Calculated properties

* Ba-Sr-In-Sn compound Ba2Sr3In5Sn [P-6m2], neutral indium on the strontium site (In_Sr) (5-fold site), 33-atom cell, μi = μi(pure element): DFT (PBEsol) formation energy 1.2 eV
* RuAgO3 [Pmmm], neutral Ru vacancy, 30-atom cell, from the pure elements: DFT (PBEsol) (remark: doubtful) formation energy 3.3 eV
* W-Mn compound WMn2 [Fd-3m], neutral vacancy on the tungsten sublattice (V_W), 24-atom simulation cell, W-rich chemical potentials: DFT (PBEsol) formation energy 4.1 eV
* Hg4S3Se [P3m1], neutral Hg interstitial, 48-atom cell, from the pure elements: SG4 (remark: doubtful: it includes the strain energy of another functional's geometry) formation energy 1.3 eV